First-principles data

At the DFT (r2SCAN) level, monoclinic Sc₂LuLaO₆ (Pm, No. 6) shows an average electron effective mass of 1.40 m0.
At the DFT (PBEsol) level, CdI2-type MgCl₂ (biaxial ε∥ = +1.5%, (0001) plane) shows a hole conductivity effective mass (directional harmonic mean) of 1.274 m0.
According to DFT (PBEsol), hexagonal NiRu₂ (P6̄2m, No. 189) has a N(E) within ~0.2 eV of EF of 1.147 states/eV per atom, a polarization-averaged intraband plasma energy of 4.751 eV, a basal-plane Drude plasma energy ħω_p of 4.451 eV, a c-axis unscreened plasma energy of 5.301 eV, an orientation-averaged ρλ product of 6.927 10⁻¹⁶ Ω m² and a (ρλ)_ab of 8.006 10⁻¹⁶ Ω m².
According to PET-OMat-S (machine-learned potential), hexagonal Ga₂Mn₃Lu₃Si (P6̄, No. 174) (biaxial ε∥ = -1%, (0001) plane) has an E(ε) − E(0) of 1.080 meV/atom and a direction-averaged in-plane stress σip (positive for tension) of -0.933 GPa.
At the GFN1-xTB (tight binding) level, monoclinic Pb₆SSe₃Te₂ (Pm, No. 6) (-1.5% [001] uniaxial strain) shows an E(ε) − E(0) of 0.749 meV/atom and a σ_uniaxial (tensile > 0) of -0.669 GPa.
At the DFT-LDA level, inverse perovskite InSc₃N shows a Poisson's ratio from the Hill-averaged bulk and shear moduli of 0.197, a speed of sound (longitudinal, polycrystalline) of 6.909 km s⁻¹, an isotropic aggregate VS of 4.243 km s⁻¹ and an elastic Debye temperature θD of 544.2 K.
At the DFT (PBEsol) level, tetragonal Al₅Cu₂Ni₃ (P4/mmm, No. 123) (-3% [110] uniaxial strain) shows a calculated band gap of 0.0 eV.
According to DFT (PBEsol), triclinic AlScGa₄In₂O₁₂ (P1, No. 1) has an enthalpy of formation of -2.1 eV/atom.
According to WC, a freestanding sheet of NiBrI has a minimum optical phonon frequency ω_min at the Γ point (imaginary modes negative) of 90.99 cm-1.
At the EAM (force field) level, tetragonal Ni₃PtCo₂Fe₂ (P4mm, No. 99) shows a Voigt–Reuss–Hill shear modulus of 57.51 GPa, a Young's modulus (Voigt–Reuss–Hill average) of 155.2 GPa, an elastic modulus C11 of 208.9 GPa, an elastic modulus C12 of 155.7 GPa, an elastic modulus C13 of 154.6 GPa and an elastic modulus C33 of 195.6 GPa.
Experimentally, unstrained MgTe (β, wurtzite, P63mc) has a band gap of 3.49 eV (direct). According to GW (G0W0@PBE), wurtzite MgTe (P6₃mc, No. 186) (biaxial ε∥ = -4.5%, (0001) plane) has a calculated band gap of 3.5 eV.
Experiment gives InAu (phase not stated) a formation enthalpy of -10.8 kcal/mol (298.15 K). At the PBE+D3(BJ) level, cubic InAu (Pm3̄m, No. 221) shows an enthalpy of formation of -0.1 eV/atom.
At the DFT (PBE) level, rhombohedral InBP₂ (R3m, No. 160) (biaxial ε∥ = -1.2%, (0001) plane) shows a (0001) out-of-plane strain of 0.545 %.
At the MACE-MPA-0 (machine-learned potential) level, BAlSb2 (P-4m2) shows a minimum optical phonon frequency ω_min at the Γ point (imaginary modes negative) of 80.83 cm-1.
At the DFT-LDA level, tetragonal CuNaSe (P4/nmm, No. 129) (+1% [110] uniaxial strain) shows a calculated band gap of 0.1 eV.
According to HSE06@PBE, orthorhombic ordered Mo₀.₅W₀.₅O₃ (Amm2, No. 38) (+1.6% (001) biaxial strain, out-of-plane dimension fixed) has a calculated band gap of 2.9 eV.
At the DFT (PBE) level, orthorhombic NbAlO₄ (Cmmm, No. 65) (biaxial ε∥ = +2%, (001) plane) shows an average electron effective mass of 0.82 m0.
At the DFT (PBEsol) level, HfZrSO (P3m1) shows a mean atomic volume of 14 Å^3/atom.
At the DFT (PBEsol) level, orthorhombic ordered Si₀.₅Sn₀.₅ (Pmma, No. 51) (remark: without LO-TO splitting) shows a highest phonon wavenumber at q = 0 (without LO–TO splitting) of 409 cm-1.
At the revPBE+D3(BJ) level, monoclinic GeSi₂N₄ (Cc, No. 9) shows a mean atomic volume of 10 Å^3/atom.
According to revPBE+SOC, monoclinic ordered In₀.₇₅Ga₀.₂₅As₀.₇₅Sb₀.₂₅ (Pm, No. 6) (remark: doubtful: the gap is so narrow that the bands may be crossed or inverted) has a calculated direct gap Eg,dir of 0.033 eV.
At the MACE-MPA-0 (machine-learned potential) level, cubic SnAg₂Li (Fm3̄m, No. 225) (cell parameters taken from LiPd₂Sn) shows a Voigt–Reuss–Hill shear modulus of 26.23 GPa, a Young's modulus (Voigt–Reuss–Hill average) of 74.01 GPa, an elastic modulus C11 of 146.3 GPa, an elastic modulus C12 of 134.6 GPa, an elastic modulus C44 of 62.06 GPa and a Poisson's ratio from the Hill-averaged bulk and shear moduli of 0.411.
According to PBE+D3(BJ), trigonal HfNbS₃Te (P3m1, No. 156) (pressure: 0.5 GPa) has a mean atomic volume of 21 Å^3/atom.
At the DFT (PBE) level, In3Ga3Al2As8 (P3m1) (-1.2% biaxial strain in the (0001) plane) shows a mean atomic volume of 25 Å^3/atom.
At the DFT (r2SCAN) level, Nb2S5 (Pbam) shows a mean atomic volume of 27 Å^3/atom.
According to DFT (PBEsol), rhombohedral Zr₂CN (R3̄m, No. 166) (-0.75% [112̄0] uniaxial strain) has a N(E) within ~0.2 eV of EF of 0.251 states/eV per atom, an average Fermi velocity of 8.216 10⁵ m/s, an E(ε) − E(0) of 0.955 meV/atom and a σ_uniaxial (tensile > 0) of -3.248 GPa.
At the PBE+U level, tetragonal Cr₂VO₆ (P4₂/mnm, No. 136) shows an enthalpy of formation of -2.2 eV/atom.
At the DFT (PBE) level, Cd2PtZn (P4/mmm) (-2.4% biaxial strain in the (001) plane) shows a N(E) within ~0.2 eV of EF of 0.343 states/eV per atom and an average Fermi velocity of 9.689 10⁵ m/s.
At the DFT-LDA level, SnSiO3 (Amm2) shows a calculated density of 5.088 g/cm³, an average nearest-neighbor distance of 1.878 angstrom, a lattice constant a of 3.863 angstrom, a b lattice parameter of 5.785 angstrom, a lattice constant c of 5.690 angstrom and a mean distance between the Si site and its first-shell neighbors of 1.731 angstrom.
Measurements on InCuSe2 (I-42d) find a band gap of 1.01 eV (chalcopyrite, 300 K). At the hybrid DFT (HSE06) level, chalcopyrite InCuSe₂ (I4̄2d, No. 122) shows a calculated band gap of 0.8 eV.
According to PET-OMAD-S (machine-learned potential), Na3Bi2 (C2/c) has a mean atomic volume of 30 Å^3/atom.
At the MACE-MPA-0 (machine-learned potential) level, tetragonal ordered Sc₀.₈In₀.₂N (I4/m, No. 87) shows an enthalpy of formation of -1.5 eV/atom.